{"compound": "ilmenite-type cadmium metastannate", "method": "HSEsol+SOC", "volume [Å³/atom]": 12.6}
{"compound": "rhombohedral Li2TlSbBr6", "space_group": "R-3, #148", "method": "HSE06 hybrid DFT", "volume [Å³/atom]": 33.6}
{"compound": "monoclinic BiSb3Se6", "space_group": "Pm, #6", "method": "DFT-LDA", "volume [Å³/atom]": 26.0}
{"compound": "trigonal Nb2Mo2CN3", "space_group": "P3m1, #156", "method": "PET-MAD-S 1.6 (machine-learned potential)", "volume [Å³/atom]": 10.6}
{"compound": "tetragonal Mg4RhAg", "space_group": "P4/mmm, #123", "system": "4.5 GPa", "method": "DFT (PBEsol)", "volume [Å³/atom]": 16.7}
{"compound": "tetragonal Mg3ZnTe4", "space_group": "I-42m, #121", "method": "PET-MAD-S 1.6+D3(BJ) (machine-learned potential)", "volume [Å³/atom]": 31.8}
{"compound": "B2 cobalt monosilicide", "system": "uniaxial [001] strain of +1%", "method": "HSE12s", "volume [Å³/atom]": 10.5}
{"compound": "tetragonal Zn3Al2", "space_group": "I4/mmm, #139", "method": "DFT (PBEsol)", "volume [Å³/atom]": 15.1}
{"compound": "orthorhombic aluminium sulfide", "space_group": "Imm2, #44", "method": "PET-OMAD-S (machine-learned potential)", "volume [Å³/atom]": 21.3}
{"compound": "hexagonal CsAlSi", "space_group": "P6_3/mmc, #194", "method": "r²SCAN+D3(BJ)", "volume [Å³/atom]": 32.3}
{"compound": "orthorhombic In3AlSb4", "space_group": "Amm2, #38", "method": "PET-OMat-S (machine-learned potential)", "volume [Å³/atom]": 34.9}
{"compound": "monoclinic Cd2Sn2AsP2Sb", "space_group": "C2, #5", "method": "PET-OMAD-S (machine-learned potential)", "volume [Å³/atom]": 27.8}